DFT results

| Crystal | System | Theory | Remark | Result |
|---|---|---|---|---|
| N-for-O substitution in amorphous In-Zn oxide with 2 In to every 1 Zn | O site, first-shell In at 2.07, 2.15, 2.23 and 2.52 Å in the undefected cell | DD-PBE0 | a learned potential made the glass; not checked against measurements, and a related check on crystals missed; a single hole may be bound too weakly; one site in one model | (+/0) charge transition level below the CBM 0.20 eV; (0/-) charge transition level below the CBM 0.72 eV; (+/0) charge transition level above the VBM 2.43 eV; (0/-) charge transition level above the VBM 1.91 eV |
| oxygen vacancy in amorphous InGaZnO4 (cooling rate 3 K/ps) | independent structural model 1 with 168 atoms | HSE06 (relaxed in HSE06) | a learned potential made the glass; not checked against measurements; the RPA puts such levels lower in energy; corrected for the glass's own relaxation | EC − ε(+2/0) with each charge state at its lowest-energy site -0.21 eV |
| oxygen interstitial (O_i) in a-In-Ga-Zn-O with In:Ga:Zn = 1:3:6 | at a site where it rests at charge 0 as a peroxide ion, with O bonded to Zn at 1.97 Å, In at 2.19 Å, and O bonded to Ga at 1.86 Å, Zn at 2.13 Å, Zn at 2.23 Å | HISS | a learned potential made the glass; not checked against measurements, and a related check on crystals missed; one site in one model | (0/2-) charge transition level below the CBM 1.69 eV; (0/2-) charge transition level above the VBM 1.83 eV |
| O-site N dopant in amorphous InGaZnO (In/Ga/Zn = 10/1/1) | O site with Ga–O = 1.87 Å and In–O = 2.19, 2.31 Å before defect formation | HSE06 | a learned potential made the glass; not checked against measurements, and a related check on crystals missed; the RPA puts such levels lower in energy; one site in one model | (+/-) charge transition level below the CBM 0.37 eV |